Simulation summary

Crystal, System, Theory, Remark, Result
amorphous SiO2, one Kr atom, rev-vdW-DF2 on r2SCAN+rVV10 geometries, not checked against measurements; a learned potential made the glass, "permeation energy barrier ΔE_perm (top of the easiest pathway through the glass, with the free gas as zero), median value for 5 cells 1.73 eV; median diffusion activation energy ED (5 cells, maximum along the most favourable pathway through the glass, measured from the most stable site) 1.87 eV"
amorphous SiCN:H with a hydrogen content of 39 at.% (simulation cell Si36N22C28H54), "one Ne atom, at one cell's bottleneck, centred 1.96 Å from the nearest atom of the undisturbed glass, closest contact Ne to H 2.19 Å", PBE0-D3(BJ) on r2SCAN+rVV10 geometries, not checked against measurements; the glass is a bond-switching model, "permeation barrier (highest point on the lowest-barrier path through the glass, relative to the free gas) 0.16 eV; percolation barrier for diffusion through the glass, measured from the deepest site 0.23 eV"